Simulation summary

Within DFT (PBEsol), Au substituting for Hf in rock-salt HfN (Fm-3m) (1 in 27) is found to have a substitution energy of 6.4 eV.